{"compound": "NHN(ads) → NH(ads) + N(ads) on the Mo(111) surface", "method": "harmonic transition-state theory on r²SCAN+rVV10//rev-vdW-DF2", "remark": "the same calculation in rev-vdW-DF2 missed its lab check on barriers", "log10 k_fwd (s⁻¹) at 200 °C": 12.1, "log10 k_fwd (s⁻¹) at 300 °C": 12.2, "log10 k_fwd (s⁻¹) at 400 °C": 12.4, "log10 of the reverse reaction rate per site in s⁻¹ at unit coverages and 300 °C": -5.8}